## non-crystalline Ga-Zn oxide of metal composition Ga:Zn = 1:2, metal with a share of the trapped electrons at an O vacancy holding one H (charge -1; with two electrons trapped on metals)
LAK ΔSCF on r²SCAN geometries results
remark: not checked against measurements; a learned potential made the glass; some sites may ionize in a larger cell; some sites include a lasting rearrangement of the glass; most sites are probably less stable than at charge +1
1σ width of the Ga 2p core-level shift (CLS) distribution for the 18 sites where that species is Ga: 0.34 eV
1σ width of the Zn 2p core-level shift (CLS) distribution for the 25 sites where that species is Zn: 0.34 eV

## amorphous InGaZnO4 of low density (5.24 g/cm³), metal atom (of those within 4 Å) whose 1s level changes most at interstitial H (charge +1)
HSE06 ΔSCF on r²SCAN geometries results
remark: not checked against measurements; a learned potential made the glass; some sites aren't minima in HSE06; some sites include a lasting rearrangement of the glass
1σ width of the Ga 2p core-level shift (CLS) distribution for the 13 sites where that species is Ga: 0.23 eV

## non-crystalline In-Ga oxide of metal composition In:Ga = 1:1, metal atom (of those within 4 Å) whose 1s level changes most at interstitial H (charge +1)
LAK ΔSCF on r²SCAN geometries results
remark: not checked against measurements; a learned potential made the glass; some sites include a lasting rearrangement of the glass
1σ width of the Ga 2p core-level shift (CLS) distribution for the 13 sites where that species is Ga: 0.27 eV
1σ width of the In 3d core-level shift (CLS) distribution for the 19 sites where that species is In: 0.26 eV

## amorphous oxide with a metal composition of In:Ga:Zn = 2:1:3, nearest metal to an H on metal at an O vacancy holding one H (charge -1; with two electrons trapped on metals)
r²SCAN ΔSCF results
remark: not checked against measurements; a learned potential made the glass; most sites may ionize in a larger cell; some sites aren't minima in HSE06; some sites include a lasting rearrangement of the glass; most sites are probably less stable than at charge +1
1σ width of the Ga 2p core-level shift (CLS) distribution for the 4 sites where that species is Ga: 0.20 eV
1σ width of the In 3d core-level shift (CLS) distribution for the 8 sites where that species is In: 0.39 eV
1σ width of the Zn 2p core-level shift (CLS) distribution for the 11 sites where that species is Zn: 0.25 eV